Simulation summary

We ran r²SCAN on Ni₂PtSe₄ (space group P-1, triclinic) and found that its resistivity–mean free path product along the worst axis is 23.8 ×10⁻¹⁶ Ω m².

When IrNV₃ (space group Cmcm, orthorhombic) is calculated with r²SCAN, the resistivity–mean free path product along the worst axis is 30.0 ×10⁻¹⁶ Ω m².

We ran r²SCAN on Rh₂ScZr₆ (space group C2/m, monoclinic) and found that its resistivity–mean free path product along the worst axis is 24.8 ×10⁻¹⁶ Ω m².

We ran r²SCAN on Cu₂DySi₂ (space group I4/mmm, tetragonal) and found that its resistivity–mean free path product along the worst axis is 17.0 ×10⁻¹⁶ Ω m².